| Formula | Symmetry | System | Method | Remark | Result |
|---|---|---|---|---|---|
| SiO2/Si(110) interface | - | Si atom (bonded to 4 Si at 2.36 to 2.64 Å; 2.1 Å from the defect's centre; 6.9 Å into the Si from the interface) at a Si vacancy (charge -2; 6.7 Å into the Si from the interface) in a stack | PBEsol ΔSCF on HSE06 geometries | atoms' shifts narrowly missed their lab check; one small model of the interface; the frozen core made Si's shifts 12% too large in test molecules | Si 2p chemical shift relative to the same atom in the absence of the defect -0.86 eV; initial-state component of the Si 2p CLS vs. the same atom in the defect-free cell -0.68 eV; core-hole screening contribution to the Si 2p shift with respect to the same atom in the absence of the defect -0.18 eV |
| SiO2 on 4H-SiC(1-100) | - | Si atom (bonded to 4 O at 1.61 to 1.65 Å; 4.3 Å into the amorphous SiO2 from the interface) in a stack | PBEsol ΔSCF on HSE06 geometries | atoms' shifts narrowly missed their lab check; one small model of the interface; the frozen core made Si's shifts 12% too large in test molecules; includes this model's interface dipole | Si 2p core-level shift with respect to the mean binding energy in the 4H-SiC interior 2.62 eV; initial-state Si 2p core-level BE shift with the mean line inside the 4H-SiC taken as zero 1.14 eV; Si 2p binding-energy shift due to final-state effects (reference: average line inside the 4H-SiC) 1.48 eV |
| diamond cubic Si | Fd-3m, #227 | Se substitutional neighboring the H interstitial, charge +1, atom: Si with 3 Si at 2.34 to 2.36 Å and 1 Se at 2.44 Å, 2.4 Å from the defect | r²SCAN ΔSCF | such values missed their lab check; one k-point can split like atoms by about 0.3 eV; the frozen core may make Si's shifts 10 to 20% too large | EB(Si 2p) − EB(Si 2p, perfect crystal) 1.10 eV; initial-state component of the silicon 2p XPS chemical shift, referenced to the defect-free host 1.12 eV; final-state term of the Si 2p CLS (referenced to the defect-free bulk) -0.02 eV |